Simulation summary

[PBEsol] CaMg2S3 in Immm, No. 71, (010)-oriented surface, 10.8 Å slab: calculated bandgap = 3.1 eV
[TASK] AlAsCdSe in R3m, No. 160: calculated bandgap = 2.6 eV
[LDA] Hf2Sb4Ta3 in Cm, No. 8: calculated bandgap = 0.0 eV
[GAM] PtSrZn in P4/nmm, No. 129, (100)-oriented surface, 6.5 Å slab: calculated bandgap = 0.0 eV
[HISS] InAl3As3Sb in Cm, (010) surface, 10.4 Å film: calculated bandgap = 1.6 eV
[HSE06] AlS2Sn in I4/mcm, No. 140, (100)-oriented surface, 11.7 Å slab: calculated bandgap = 0.0 eV
[r2SCAN+D4] As2Cs2Ga2O in C2/m, No. 12: calculated bandgap = 1.3 eV
[BEEF-vdW] Ni7Si3 in C2/m, No. 12, (100)-oriented surface, 17.9 Å slab: calculated bandgap = 0.0 eV